Task: estimate the optB86b-vdW result for the point defect Co$_{\mathrm{Ru}}$ in Ru$_{2}$NiB$_{2}$ (#127) (1 in 16).
Answer: electronic DOS in a window of about ±0.4 eV centered on the Fermi energy 0.681 states/eV per atom

Task: estimate the AM05 result for Ta$_{2}$VC$_{2}$Si (#107).
Answer: electronic DOS in a window of about ±0.4 eV centered on the Fermi energy 0.419 states/eV per atom

Task: estimate the GGA-PBEsol result for the point defect Hf$_{\mathrm{Sc}}$ in Sc$_{2}$Pd$_{4}$ZnIn (#166) (1 in 8).
Answer: electronic DOS in a window of about ±0.4 eV centered on the Fermi energy 0.534 states/eV per atom

Q: What does r²SCAN+SOC give for the point defect Ti$_{\mathrm{Zr}}$ (next to 3 Mg, 3 Sc and 6 Zr) in Mg$_{3}$ScZr$_{2}$ (#12) (1 in 12)?
A: The electronic DOS in a window of about ±0.4 eV centered on the Fermi energy is 0.879 states/eV per atom.

Q: What does r²SCAN give for In substituting for Zn (site 1 of 2) in CrZn6 (I4/mmm) (1 in 24)?
A: The electronic DOS in a window of about ±0.4 eV centered on the Fermi energy is 0.327 states/eV per atom, the spin polarization near E$_{F}$ is -1.06 %, the net magnetic moment of the simulation cell (spin only) is 0.242 Bohr magnetons and the highest spin magnetic moment among all atomic sites is 2.973 Bohr magnetons.

Q: What does OFR2 give for the point defect As$_{\mathrm{Si}}$ (next to 3 Mo, 5 Si and 2 W) in W$_{3}$MoGe$_{2}$Si$_{6}$ (#12) (1 in 18)?
A: The electronic DOS in a window of about ±0.4 eV centered on the Fermi energy is 0.169 states/eV per atom.

Task: estimate the HSE result for the point defect Zn$_{\mathrm{Ge}}$ in Hf$_{2}$Ge (#140) (1 in 8).
Answer: electronic DOS in a window of about ±0.4 eV centered on the Fermi energy 0.406 states/eV per atom

Q: What does GGA-PBEsol give for the point defect Sc$_{\mathrm{i}}^{0}$ in Sc$_{3}$Ge$_{2}$ (#148) (30-atom cell)?
A: The electronic DOS in a window of about ±0.4 eV centered on the Fermi energy is 0.812 states/eV per atom.

Task: estimate the BLYP result for Ba$_{4}$Ag$_{3}$Ga (#25).
Answer: electronic DOS in a window of about ±0.4 eV centered on the Fermi energy 0.776 states/eV per atom

Q: What does HSE give for the point defect Pb$_{\mathrm{Ag}}$ in Y$_{2}$PdAg (#225) (12.5% Pb)?
A: The electronic DOS in a window of about ±0.4 eV centered on the Fermi energy is 0.532 states/eV per atom.

Q: What does r²SCAN give for the point defect Y$_{\mathrm{i}}^{0}$ in Mg$_{3}$Y$_{3}$PdCuAl (#143) (27-atom cell)?
A: The electronic DOS in a window of about ±0.4 eV centered on the Fermi energy is 0.596 states/eV per atom.

Q: What does HSE give for the point defect Au$_{\mathrm{Co}}$ in CoNi$_{3}$Al$_{4}$ (#47) (1 in 4)?
A: The electronic DOS in a window of about ±0.4 eV centered on the Fermi energy is 0.267 states/eV per atom, the spin polarization near E$_{F}$ is -12.60 %, the net magnetic moment of the simulation cell (spin only) is 5.531 Bohr magnetons and the highest spin magnetic moment among all atomic sites is 1.579 Bohr magnetons.